CrGa3 (space group I4/mmm, No. 139) was studied in DFT (PBEsol) (remark: not the ground state), where its frequency of the lowest Γ-point optical mode (negative values denote imaginary frequencies) equals 85.56 cm-1.

Within MACE-MPA-0 (machine-learned potential), GeSn6C (space group R3m) is found to have a frequency of the lowest Γ-point optical mode (negative values denote imaginary frequencies) of 20.51 cm-1.

Within PET-OMAD-S (machine-learned potential), Cu2SiS2Se (space group Imm2, No. 44) is found to have a frequency of the lowest Γ-point optical mode (negative values denote imaginary frequencies) of 69.53 cm-1.

AuCu8 (space group I4/mmm, No. 139) was studied in DFT (PBEsol), where its frequency of the lowest Γ-point optical mode (negative values denote imaginary frequencies) equals 109.1 cm-1.

ScSn2TaO6 (space group Fm-3m, No. 225) was studied in BEEF-vdW, where its frequency of the lowest Γ-point optical mode (negative values denote imaginary frequencies) equals -168.0 cm-1.

Within DFT (PBEsol), Al3PAs2 (space group I-4m2, No. 119) (keeping the Ga3PAs2 lattice) is found to have a frequency of the lowest Γ-point optical mode (negative values denote imaginary frequencies) of 86.53 cm-1.

Within MACE-MPA-0 (machine-learned potential), Cd2HgS2Te (space group Imm2) is found to have a frequency of the lowest Γ-point optical mode (negative values denote imaginary frequencies) of 34.69 cm-1.

Within DFT (PBEsol), MgS (space group P63mc, No. 186) is found to have a frequency of the lowest Γ-point optical mode (negative values denote imaginary frequencies) of 42.95 cm-1, a direction-averaged optical dielectric constant of 4.118, a n_∞ (orientational average) of 2.029 and a birefringence n_∥ − n_⊥ relative to the optic axis of 0.009. Measurements on MgS (Fm-3m) find a refractive index of 2.271 (at 589 nm, 298 K). Measurements on MgS (rock-salt, Fm-3m) find an electronic permittivity of 5.11.

Within SevenNet-l3i5 (machine-learned potential), ScTiTa2O8 (space group P2, No. 3) is found to have a frequency of the lowest Γ-point optical mode (negative values denote imaginary frequencies) of 100.5 cm-1.

Sn2CoNi9 (space group P4/mmm, No. 123) was studied in MACE-MPA-0 (machine-learned potential), where its frequency of the lowest Γ-point optical mode (negative values denote imaginary frequencies) equals 89.17 cm-1.

Within MACE-MPA-0 (machine-learned potential), Ti5Ga (space group Cmmm, No. 65) is found to have a frequency of the lowest Γ-point optical mode (negative values denote imaginary frequencies) of 125.5 cm-1.

UReB3 (space group P63/mmc) (+1.2% biaxial strain in the (0001) plane) was studied in DFT (r2SCAN), where its frequency of the lowest Γ-point optical mode (negative values denote imaginary frequencies) equals 120.9 cm-1.

Co2PdNi3 (space group P2/m, No. 10) was studied in EAM (force field), where its frequency of the lowest Γ-point optical mode (negative values denote imaginary frequencies) equals 89.28 cm-1.

PbGeO4 (space group Cmmm) was studied in DFT (PBEsol), where its frequency of the lowest Γ-point optical mode (negative values denote imaginary frequencies) equals 48.57 cm-1.

Within DFT (PBEsol), AlB2-type TaB2 (space group P6/mmm, No. 191) is found to have a frequency of the lowest Γ-point optical mode (negative values denote imaginary frequencies) of 420.0 cm-1.

Within MACE-MPA-0 (machine-learned potential), TaW5Re (space group Fmm2, No. 42) is found to have a frequency of the lowest Γ-point optical mode (negative values denote imaginary frequencies) of 52.16 cm-1.

W2MoNi (space group Fm-3m, No. 225) was studied in EAM (force field), where its frequency of the lowest Γ-point optical mode (negative values denote imaginary frequencies) equals 189.5 cm-1.

RbMg4Sb3 (space group P4/mmm, No. 123) was studied in PBE0, where its frequency of the lowest Γ-point optical mode (negative values denote imaginary frequencies) equals 37.65 cm-1.

Ba3SrTi4O10 (space group I4/mmm, No. 139) was studied in DFT (PBEsol), where its frequency of the lowest Γ-point optical mode (negative values denote imaginary frequencies) equals 79.44 cm-1.

KB2BiO6 (space group R-3, No. 148) was studied in DFT (PBEsol), where its frequency of the lowest Γ-point optical mode (negative values denote imaginary frequencies) equals 107.5 cm-1, its direction-averaged optical dielectric constant equals 3.936, its n_∞ (orientational average) equals 1.984 and its birefringence n_∥ − n_⊥ relative to the optic axis equals -0.517.

Within SevenNet-l3i5 (machine-learned potential), BaPd2Ga (space group Pmmn) is found to have a frequency of the lowest Γ-point optical mode (negative values denote imaginary frequencies) of 41.79 cm-1.

C4GeSi7 (space group P3m1) was studied in PET-OMat-S (machine-learned potential), where its frequency of the lowest Γ-point optical mode (negative values denote imaginary frequencies) equals -139.2 cm-1.

Within DFT (r2SCAN), Li3GaN2 (space group Ia-3, No. 206) (-1% isotropic strain within the (110) plane) is found to have a frequency of the lowest Γ-point optical mode (negative values denote imaginary frequencies) of 153.5 cm-1, a direction-averaged optical dielectric constant of 4.714 and a n_∞ (orientational average) of 2.171.

W2CoPt4Cu (space group P4/mmm, No. 123) was studied in EAM (force field), where its frequency of the lowest Γ-point optical mode (negative values denote imaginary frequencies) equals 71.47 cm-1.

YZnAl4 (space group F-43m, No. 216) was studied in SevenNet-0 (machine-learned potential), where its frequency of the lowest Γ-point optical mode (negative values denote imaginary frequencies) equals 15.33 cm-1.

CdInAsTe (space group R3m, No. 160) was studied in DFT (PBEsol), where its frequency of the lowest Γ-point optical mode (negative values denote imaginary frequencies) equals 33.43 cm-1.

Within PET-MAD-S 1.6 (machine-learned potential), SrAgZn (space group P-62m, No. 189) is found to have a frequency of the lowest Γ-point optical mode (negative values denote imaginary frequencies) of 36.49 cm-1.

ScSbSTe2 (space group Imm2, No. 44) was studied in SevenNet-l3i5 (machine-learned potential), where its frequency of the lowest Γ-point optical mode (negative values denote imaginary frequencies) equals -121.9 cm-1.

Within MACE-MPA-0 (machine-learned potential), Cd2Zn2SeTe3 (space group P3m1, No. 156) is found to have a frequency of the lowest Γ-point optical mode (negative values denote imaginary frequencies) of 25.59 cm-1.

Within DFT (PBEsol), Ti5WZn2 (space group I4/mmm, No. 139) is found to have a frequency of the lowest Γ-point optical mode (negative values denote imaginary frequencies) of 79.39 cm-1.

Fe3Ir (space group P63/mmc) was studied in MACE-MPA-0 (machine-learned potential), where its frequency of the lowest Γ-point optical mode (negative values denote imaginary frequencies) equals 62.79 cm-1.

SOBr2 (space group P21/m, No. 11) was studied in MACE-MPA-0+D3(BJ) (machine-learned potential), where its frequency of the lowest Γ-point optical mode (negative values denote imaginary frequencies) equals 23.97 cm-1.